{"compound": "Pb grain-boundary diffusion in fcc Rh along the Σ5 (310)[001] symmetric tilt boundary", "method": "PBEsol", "remark": "the same calculation in r2SCAN missed its lab check", "sum of migration energy along [001] and any defect formation energy [eV]": 2.38, "sum of migration energy along [1-30] and any defect formation energy [eV]": 2.59}
{"compound": "B diffusion along the Σ13 (431)[-111] STGB in bcc Mo", "method": "PBEsol", "remark": "the same calculation in r2SCAN missed its lab check", "sum of migration energy along [-111] and any defect formation energy [eV]": 0.85, "sum of migration energy along [2-57] and any defect formation energy [eV]": 2.61, "activation energy in the easiest direction minus the bulk value [eV]": -0.39, "lowest grain-boundary diffusion activation energy relative to bulk, including the segregation energy [eV]": -2.98}
{"compound": "boundary diffusion of Si in hcp Ru along the (10-13)[1-210] symmetric tilt boundary", "method": "r2SCAN", "remark": "this method missed its lab check", "sum of migration energy along [1-210] and any defect formation energy [eV]": 3.06, "sum of migration energy along [30-3-2] and any defect formation energy [eV]": 4.47, "activation energy in the easiest direction minus the bulk value [eV]": -1.26, "lowest grain-boundary diffusion activation energy relative to bulk, including the segregation energy [eV]": -1.96}
{"compound": "volume diffusion of carbon in copper", "method": "r2SCAN+rVV10", "remark": "the same calculation in r2SCAN missed its lab check", "overall diffusion activation energy (migration plus any defect formation) [eV]": 1.18}